Computed values

crystal & case & functional & remark & magnetic moment within the AlF(OH)'s atomic spheres (at 68.78 fs) [μB] & magnetic moment within the AlF(OH)'s atomic spheres (at 85.72 fs) [μB] & magnetic moment within the AlF(OH)'s atomic spheres (at 103.72 fs) [μB] \\
\hline
rearranged form of amorphous Al2O3 with OH, then modified (added HF: 0.9 per nm²) & recoil ejection of AlF(OH) from the surface, kick along the outward normal to the group AlF(OH) as a whole, which has 2 Al-O bonds to the surface and whose Al lies 2.05 Å below the highest atom, 1.11 nm² cell at 0 K, one trajectory after a recoil of 16.22 eV & r2SCAN molecular dynamics & a learned potential made the glass & 0.00 & 0.14 & 0.24 \\